{"formula": "B1 YN", "xc": "GGA-PBE", "longitudinal speed of sound in a polycrystal [km/s]": 7.440, "transverse speed of sound in a polycrystal [km/s]": 4.570, "elastic Debye temperature [K]": 612.3}
{"formula": "perovskite KMgF3", "sg": "Pm-3m", "case": "neutral Li interstitial, 40-atom cell, from the pure elements", "xc": "GGA-PBEsol", "formation energy [eV]": 3.17}
{"formula": "Y3Sc4InN8", "sg": "Pmmm", "case": "neutral N vacancy (next to 4 Sc and 2 Y), 32-atom cell, from the pure elements", "xc": "SevenNet-l3i5+D3(BJ) (machine-learned potential)", "formation energy [eV]": 3.69}
{"formula": "NbW3", "sg": "Cmmm", "xc": "PET-MAD-S 1.6 (machine-learned potential)", "volume [Å³/atom]": 16.4}
{"formula": "NbTiTa₂B₄", "sg": "#10", "xc": "WC", "density of states within about 0.4 eV of the Fermi level [states/eV per atom]": 0.242}
{"formula": "SnS2", "sg": "Fd-3m", "case": "(001) surface, 7.9 Å film", "xc": "GGA-PBE", "surface energy [J/m2]": 0.29}
{"formula": "V₂TiHfO₈", "sg": "#1", "xc": "GGA-PBEsol", "density [g/cm³]": 5.952, "mean distance to the nearest neighbour [Å]": 1.866, "lattice constant a [Å]": 4.614, "lattice constant b [Å]": 5.470, "lattice constant c [Å]": 5.509, "mean distance from Ti to its 6 nearest neighbours [Å]": 2.004}
{"formula": "ScInCu₂O₄", "sg": "#164", "case": "(11-20)-oriented surface, 6.5 Å thick film", "xc": "r²SCAN", "ionization potential [eV]": 4.52}
{"formula": "TaNbCo6", "sg": "Fm-3m", "case": "Mo substituting for Ta, 1 in 4", "xc": "rev-vdW-DF2", "remark": "doubtful: it includes the strain energy of another functional's geometry", "substitution energy [eV]": 0.88}
{"formula": "In₆ZrSr", "sg": "#123", "case": "aluminum substituting for indium (next to 8 In, 2 Sr and 2 Zr), Al doping level: 16.7%", "xc": "LAK", "density of states within about 0.4 eV of the Fermi level [states/eV per atom]": 0.445}
{"formula": "orthorhombic LaGaO3", "sg": "Pnma", "case": "(100) surface, 8.3 Å film", "xc": "GGA-PBEsol", "mean distance to the nearest neighbour [Å]": 2.024, "distance between the film's outermost nuclei [Å]": 7.429, "shortest distance between two atoms [Å]": 1.883}
{"formula": "collapsed tetragonal CaFe2As2", "sg": "I4/mmm", "case": "(100) surface, 5.9 Å film", "xc": "optB88-vdW", "remark": "doubtful: it includes the strain energy of another functional's geometry", "surface energy [J/m2]": 1.66}